DFT results

formula & space group & functional & reflectivity (450 nm) [%] & reflectivity (550 nm) [%] & reflectivity (633 nm) [%] & reflectivity (650 nm) [%] \\
\hline
Mg$_{3}$Pd$_{2}$Ga & P4/mmm & r²SCAN & 67 & 77 & 73 & 72 \\
PdRhTe & P2$_{1}$/m & r²SCAN & 51 & 52 & 54 & 55 \\
Sr2Pd8P & Amm2 & r²SCAN & 55 & 58 & 57 & 57 \\
SrCaRhP & Amm2 & r²SCAN & 45 & 42 & 46 & 46 \\